Simulation summary

| Formula | Symmetry | Theory | Remark | Formation enthalpy [eV/atom] | expt. |
|---|---|---|---|---|---|
| Ta3NbCN3 | P3m1 | PET-OMat-S (machine-learned potential) | - | -1.0 | - |
| TaCoNi | Imma | DFT-PBEsol | - | -0.3 | - |
| Ti2SnSSe5 | P3m1 | DFT (LDA) | - | -0.9 | - |
| HfCaO3 | Cmcm | LAK | doubtful: it includes the strain energy of another functional's geometry | -3.7 | HfCaO3 (Pnma): formation enthalpy = -433 kcal/mol (298 K) |